Computed values

Formula; Space group; System; Functional; Remark; Lattice contribution to the thermal conductivity at 200 K [W m-1 K-1]; Lattice contribution to the thermal conductivity at 400 K [W m-1 K-1]; Lattice contribution to the thermal conductivity at 600 K [W m-1 K-1]
zinc-blende SiC; -; tellurium at the carbon position, 1 × 10²⁰ cm⁻³ defects in the +1 charge state, 1 unpaired electron each, excluding scattering by free carriers; HSE06 (partly with r2SCAN force constants) + T-matrix and Boltzmann transport; "the same calculation in r2SCAN missed its lab check on dopants that give free carriers; the defect's scattering is probably a little low; leaves out scattering by the defect's spin or reorientation; may not be converged in the phonon mesh"; 227; 152; 115
rhombohedral ZnInGaO4; R3m, No. 160; hafnium at the zinc position, ordered structure, charge state +2, phonon-carrier scattering neglected, defect concentration 1×10²⁰ cm⁻³, directionally averaged; r2SCAN + T-matrix and Boltzmann transport; "this method missed its lab check on dopants that give free carriers; the defect's scattering is probably a little low; the real, disordered material conducts heat much less well"; 30.7; 14.3; 9.55
zinc-blende GaAs; F-43m; Sb on Ga's site, charge +2, no free-carrier scattering, 1e20 defects/cm³; r2SCAN + T-matrix and Boltzmann transport; "this method missed its lab check on dopants that give free carriers; the defect's scattering is probably a little low; the change in the bonds probably reaches beyond the atoms calculated"; 48.0; 24.9; 16.5
alpha-Ga2O3; R-3c; Ta on Ga's site, charge +2, no free-carrier scattering, 1e20 defects/cm³, averaged over directions; r2SCAN + T-matrix and Boltzmann transport; "this method missed its lab check on dopants that give free carriers; the defect's scattering is probably a little low"; 20.1; 9.98; 6.81
cubic BN; -; aluminum in an interstitial position, 1×10²⁰ cm⁻³ of defects in the +3 charge state, neglecting phonon-carrier scattering; HSE06 (partly with r2SCAN force constants) + T-matrix and Boltzmann transport; "the same calculation in r2SCAN missed its lab check on dopants that give free carriers; the defect's scattering is probably a little low"; 605; 236; 191
bixbyite In2O3; Ia-3, No. 206; aluminum at the indium position, indium site of S6 point symmetry, charge q = +2, scattering from mobile carriers omitted, [defect] = 1 × 10²⁶ m⁻³; PBEsol (partly with r2SCAN force constants) + T-matrix and Boltzmann transport; "the same calculation in r2SCAN missed its lab check on dopants that give free carriers; the defect's scattering is probably a little low; rough, as an atom is too loosely held to be harmonic"; 13.2; 7.14; 5.14
wurtzite InN; P63mc, No. 186; oxygen at the nitrogen position, defect charge +1, conc. 1E20 cm-3, w/o free-carrier scattering, directional avg.; HSE06 (partly with r2SCAN force constants) + T-matrix and Boltzmann transport; "the same calculation in r2SCAN missed its lab check on dopants that give free carriers; the defect's scattering is probably a little low"; 169; 76.9; 48.5
B1 MgO; -; hafnium at the magnesium position, 1×10²⁰ cm⁻³ of defects in the +2 charge state, neglecting phonon-carrier scattering; HSE06 (partly with r2SCAN force constants) + T-matrix and Boltzmann transport; "the same calculation in r2SCAN missed its lab check on dopants that give free carriers; the defect's scattering is probably a little low"; 48.1; 28.4; 19.5